Calculated properties

HSE06 hybrid DFT run on monoclinic hafnium oxide, Sc incorporated on the Hf sublattice paired with Sc incorporated on the Hf sublattice, charge -1, spin 1/2, about C1 symmetry, nucleus: Sc with 7 O at 2.06 to 2.33 Å, part of the defect, 2.17 Å from the atom with the most spin (remark: transition-metal guests' couplings missed their lab check; this charge is never the stable one) finished: isotropic ⁴⁵Sc hyperfine coupling a = -13.2 MHz, axial ⁴⁵Sc hyperfine coupling b (A∥ = a + 2b) = -0.24 MHz